1. Hg4CdSe3S2 (space group P1, no. 1): Stillinger-Weber (force field) compression modulus 58 GPa
2. La2Mg3Sr (110) (space group P4/mmm, no. 123), 11.3 Å thick: r²SCAN average distance from each atom to its closest neighbor 3.380 Å, separation of the film's two opposite outermost atomic planes 9.186 Å, minimum distance between any two atoms 3.305 Å
3. CuAsTe3 (space group P21): r²SCAN a-axis length 4.262 Å, lattice constant b 7.056 Å, length of lattice vector c 9.671 Å
4. americium(III) chloride (0001) (space group P6_3/m, no. 176), 8.2 Å thick: r²SCAN conduction band minimum below the vacuum level 6.07 eV
5. Y2CaSe4 (space group P2/m, no. 10), bismuth-on-selenium substitution (4-fold site), on 1 of 16 sublattice sites: DFT-LDA total magnetic moment per cell 0.901 μ_B, maximum local spin moment 0.257 μ_B
6. Al2PtNiO8 (space group Pmmm, no. 47): r²SCAN+SOC average DOS within approximately ±0.4 eV of the Fermi level 0.458 states/eV per atom
7. VCo (10-10) (space group P6_3/mmc, no. 194), 8.1 Å thick: r²SCAN (remark: doubtful) magnetic moment 0.74 μ_B/atom
8. ZnPdLa2 (space group P2_1/m, no. 11): HISS average DOS within approximately ±0.4 eV of the Fermi level 0.727 states/eV per atom